{"compound": "decomposition of surface-bound MoO2Br2 to surface-bound MoOBr2 and O on Mo(110) with 10.7 coadsorbed NH per nm²", "system": "1.12 nm² of surface per periodic cell", "method": "RPBE//rev-vdW-DF2", "remark": "the barrier may be far too high, as the path may not begin at the reactant's lowest pose; the layer rearranges into a higher form than its reference, and a lower one may exist", "transition-state energy relative to the gas-phase reactant [eV]": 0.25, "ΔE_a,app (covered − clean), with gas-phase reference states [eV]": 3.22}
{"compound": "the reaction HCOOH* → HCO* + OH* on Ir(111) precovered with 1.9 (MeCp) per nm²", "system": "1.61 nm² cell", "method": "RPBE//rev-vdW-DF2", "remark": "any barrier to entering the layer is left out", "transition-state energy relative to the gas-phase reactant [eV]": 0.85}
{"compound": "Rh(Me-amd)(CO)2* -> Rh(CH3NC(CH3)NCH2)(CO)2* + H* on Rh(111) with 11.4×10¹⁴ Al cm⁻² preadsorbed", "system": "1.57 nm² cell, Me-amd: N,N'-dimethylacetamidinate", "method": "optB88-vdW//rev-vdW-DF2", "remark": "the same calculation in rev-vdW-DF2 missed its lab check on clean surfaces' barriers; the layer has a lower arrangement that the search missed; the surface itself rearranges; the search may have missed a lower arrangement of the layer", "transition-state energy relative to the gas-phase reactant [eV]": -2.88}
{"compound": "(CH3)2NNH2(ads) → N(CH3)2(ads) + NH2(ads) on Cp-precovered Ru(0001) (1.9 (Cp) per nm²)", "system": "1.59 nm² of surface per periodic cell", "method": "RPBE//rev-vdW-DF2", "remark": "any barrier to entering the layer is left out", "transition-state energy relative to the gas-phase reactant [eV]": 0.65}
{"compound": "the reaction SiH3N(CH3)2* → N(CH3)2* + SiH3* on Si-terminated C54-TiSi2(111) precovered with 3.9 (Cp) per nm²", "system": "1.82 nm² cell", "method": "RPBE//rev-vdW-DF2", "remark": "the layer has a lower arrangement that the search missed; the surface itself rearranges; the layer rearranges into a higher form than its reference, and a lower one may exist; getting through the layer probably has a higher barrier", "transition-state energy relative to the gas-phase reactant [eV]": 2.13}